baddeleyite-type HfO$_{2}$, complex of Ca at the Hf position and an O vacancy defect (Ca$_\text{Hf}$–Vac$_\text{O}$), O site, CN = 3 (Hf), d$_{avg}$ = 2.08 Å, M = 0 μB (q = 0), 1 μB (q = -1), metastable at q = -1 | r²SCAN (remark: the host also self-traps holes; such barriers missed their lab check, and real ones can be far lower) | classical thermal barrier for hole capture from the 1D configuration-coordinate model, starting charge state -1 1.30 eV | ΔE$_{b}$ for h⁺ capture (Marcus), initial charge state -1 1.05 eV
bare (0001)-oriented α-Al$_{2}$O$_{3}$ substrate, ordered monolayer of the phosphonic acid C11H26NO3P (R-PO(OH)2 → RPO3H* + H*, R = 11-aminoundecyl, H* on a surface anion), 2.56 molecules/nm², 1 per cell | optB88-vdW on rev-vdW-DF2 geometries (remark: this kind of calculation missed its lab check; such changes were mostly too negative; protons moved, so the layer isn't quite the equation's product; includes a rearrangement of the surface) | ΔΦ (vacuum level shift, no band bending) -0.12 eV
hexagonal La$_{2}$O$_{3}$, Ti at the La position (Ti$_\text{La}$), charge +2, spin 1/2, about Cs symmetry, nucleus: La with 7 O at 2.34 to 2.80 Å, 2.8 Å from the atom with the most spin, mean of 2 alike | PBEsol on HSE06 geometries | integrated spin magnetization in the atom's Voronoi volume -0.005 electrons
substitutional N on the O site near the interface of SiO$_{2}$ on the polar faces of Al$_{0.25}$Ga$_{0.75}$N, 2.2 Å into amorphous SiO$_{2}$ from interface 1 (metal-polar Al$_{0.25}$Ga$_{0.75}$N(0001)/SiO$_{2}$), site bonded to 2 Si | HSE06 (remark: one site in one model) | net spin magnetic moment in charge state +1 0.00 μ_B | length of the shortest bond formed by the N atom, with O, charge state +1 1.409 Å | intrinsic atomic orbital charge, N atom, q = +1 -0.66 e
amorphous In-Ga-Zn-O (In:Ga:Zn = 4:1:1), In atom (bonded to 5 O; 3.60 Å from the defect) at interstitial H (charge +1; as a hydroxyl; nearest metals In at 2.5 Å, Zn at 2.5 Å, In at 2.6 Å, In at 2.8 Å and In at 3.0 Å) | r²SCAN (remark: not checked against measurements; a learned potential made the glass; without the cell's charged background, about 0.2 eV higher per unit of positive charge; with the core hole its sign may differ) | initial-state In 1s core-level shift (CLS) from the mean In binding energy in the defect-free film -0.28 eV | In 1s binding energy shift without final-state effects, relative to the same atom in the absence of the defect 0.15 eV
ZrO$_{2}$:La (Pca2₁, 6.25% cation-site substitution, 1.56% of O sites vacant for charge balance), (001) layer under equibiaxial strain of +2%, one Zr$_{30}$La$_{2}$O$_{63}$ special quasi-random cell, domain-wall-free switching through Pbcm with oxygen displaced across the cation layers | HSE06 on r2SCAN+rVV10 geometries (remark: not checked against measurements) | ferroelectric switching barrier 172.4 meV per formula unit
wurtzite GaN (P63mc), In on Ga's site next to interstitial Ga, in its lowest form at each charge | HSE06 (remark: not checked against measurements) | minimum principal component of the elastic dipole tensor, charge state +3, Fermi level at the valence band maximum (positive for expansion) 21.4 eV | second-largest principal value of the elastic dipole tensor P$_{ij}$ at q = +3 with the Fermi level at the valence band edge (positive sign for expansion) 29.6 eV | largest principal elastic dipole component, q = +3, Fermi level referenced to and set at the VBM (positive sign for lattice dilation) 31.8 eV
amorphous indium-gallium oxide (2:1 In:Ga), In atom (bonded to 5 O; to 4 O without the defect; 3.71 Å from the defect) at an O vacancy with one H 2.6 Å away (charge -1; as H on metal; the missing O was bonded to 2 In and 1 Ga; the metals nearest to the vacant site are In at 1.4 Å, In at 1.9 Å, Ga at 2.2 Å, In at 3.4 Å and In at 3.4 Å) | r²SCAN (remark: not checked against measurements; a learned potential made the glass; metals trap two of the electrons, and in HSE06 such forms are almost never as stable as charge +1; without the cell's charged background, about 0.2 eV higher per unit of positive charge; with the core hole its sign may differ) | initial-state In 1s core-level shift (CLS) from the mean In binding energy in the defect-free film -0.32 eV | In 1s binding energy shift without final-state effects, relative to the same atom in the absence of the defect -0.46 eV
Ge(001)-(2×1) with no spectator adsorbates around the reaction site, reaction SH* → S* + H* (decomposition of an adsorbed fragment; the group's H moves to a surface Ge atom that is bonded to its site, and its S atom bonds to a surface Ge atom that is two bonds from its site) at neighbouring atoms of two dimers in one row (Ge-SH and Ge-H), surface supercell of 2.56 nm² | transition-state theory on HSE06-D3(BJ)//r2SCAN+rVV10 (remark: r2SCAN+rVV10 missed its lab check on barriers; a state with two lone dangling bonds may have a lower, spin-polarized form) | log10 k (k in s⁻¹) at 300 °C 1.2 | log10 k (k in s⁻¹) at 400 °C 2.8 | log10 k (k in s⁻¹) at 500 °C 4.0
an N dangling bond (backed by three Al) near the interface of Al2O3 on Al0.25Ga0.75N(0001), 1.1 Å into the Al0.25Ga0.75N from interface 2, the N face, (000-1), of Al0.25Ga0.75N against Al2O3, total charge 0, reaction: N-H + H′2 → N-H′ + HH′ | r2SCAN+rVV10 + transition-state theory with a kT/h prefactor (remark: one path at one site in one model; not checked against measurements) | log10(k$_{f}$/s⁻¹) with zero-point energy correction at 125 °C -10.5 | log10(k$_{f}$/s⁻¹) with zero-point energy correction at 400 °C -0.7 | log10 of the ZPE-corrected reverse rate constant in s⁻¹ at 125 °C -10.5 | log10 of the ZPE-corrected reverse rate constant in s⁻¹ at 400 °C -0.7
cyclic fragment cyclo[C(CH$_{3}$)(SiCl$_{3}$)CHCHCHCH] adsorbed at the Sc/Si-terminated (010) facet of ScSi, with c < a < b | rev-vdW-DF2 (remark: some starts fell apart, so it may be short-lived) | adsorption zero-point energy difference, adsorbed minus free state -0.07 eV | net Bader charge of the adsorbate -1.33 e | ΔΦ$_{ads}$ at an area of 1.6 nm² per adsorbate 0.34 eV | largest harmonic frequency of the adsorbed species 3103 cm⁻¹
the reactant complex of the gas-phase ligand exchange Zr(CH3)2Cl2 + Al(CH3)3 → Zr(CH3)3Cl + Al(CH3)2Cl, singlet | ωB97M-V//ωB97X-D3(BJ) (remark: not checked against measurements) | ΔH_298 with respect to the isolated reactants -77.1 kJ/mol
HfO$_{2}$:Sr (Pca2₁, 6.25% cation-site substitution, 3.12% of O sites vacant for charge balance), lattice-matched to the polar phase's (001) plane under 0% biaxial strain, own minimum-energy orientation, cation disorder from a single Hf$_{30}$Sr$_{2}$O$_{62}$ SQS | LDA (remark: not checked against measurements) | energy relative to the polar orthorhombic Pca2_1 film 0.0 meV per formula unit
unsupported 12-cation-layer (101) slab cleaved from ferroelectric o-ZrO$_{2}$ (Pca21), polar along c, 1×2 lateral cell, O²⁻ excess on the positive face and equal deficit on the negative face, each 1 per 74 Å² | r2SCAN on r2SCAN+rVV10 geometries (remark: not checked against measurements; rough, as the bare film leaves this phase) | per-pair energy of adding charges to the surfaces of the bare film (negative means energetically favourable) 0.388 eV
reaction Co(tmeda)Cl2* → Co(tmeda)Cl* + Cl* on Co(0001), tmeda: tetramethylethylenediamine | harmonic transition-state theory on optB88-vdW//rev-vdW-DF2 (remark: the same calculation in rev-vdW-DF2 missed its lab check on barriers; the path may not begin at the reactant's pose; it probably has a faster way to split; no saddle was found on the path; further bonds break past the saddle) | base-10 logarithm of the reactive sticking coefficient at 300 °C 0.0
bare Mo(110), surface Mo atom (bonded to 10 Mo, and to 2 Cl of the adsorbate; 0.1 Å above the adsorbate-free surface's top heavy atom) beside reacted WCl6 (split into Cl2W (on Mo) and 4 × Cl (on Mo)), coverage 0.89 per nm² | r2SCAN+rVV10 (remark: other products may be lower) | minimum Mo–Mo bond length 2.63 Å | longest Mo–Mo bond length 3.18 Å | shortest Mo–Cl bond length to the adsorbate 2.60 Å | longest Mo–Cl bond length to the adsorbate 2.61 Å